DFT results

- CF₂O(ads) → CFO(ads) + F(ads) on the W(110) surface: RPBE//rev-vdW-DF2 (remark: not checked against measurements) Δ_rE for separately adsorbed species -1.86 eV
- surface reaction BHN(C(CH₃)(NCH₃))(CH₃)(ads) → Me-amd(ads) + BH(ads) on Ru(101̄5), Me-amd: N,N'-dimethylacetamidinate: r2SCAN+rVV10//rev-vdW-DF2 (remark: not checked against measurements; a bond is so stretched that an adsorbate may be little more than its pieces) Δ_rE for separately adsorbed species -0.29 eV
- the reaction IrH(PF3)3* → IrH(PF3)2* + PF3* on Al/Ir-terminated IrAl(110): optB88-vdW//rev-vdW-DF2 (remark: this method puts whole depositions too far uphill) Δ_rE for separately adsorbed species -0.79 eV
- the reaction CH3CH* → CH3C* + H* on Mo(110): rev-vdW-DF2 (remark: not checked against measurements) Δ_rE for separately adsorbed species -0.75 eV
- a-SiO₂ with an OH site density of 4.1 sites/nm², reaction O-H* + Ru(EtCp)2 → O-Ru(EtCp)* + EtCpH (Ru(EtCp)2 = bis(ethylcyclopentadienyl)ruthenium) at a full inhibitor layer of butanoic acid (bound by nPrCOOH + OH* → C4H7O2* + H2O; 3.4 per nm²), less one molecule per cell,, simulation cell cross-section 1.45 nm²: ωB97M-V//r2SCAN+rVV10 (remark: not checked against measurements; one patch of a glass that a learned potential made; the slab has a lower form) reaction energy from the separated reactants to the adsorbed products 0.51 eV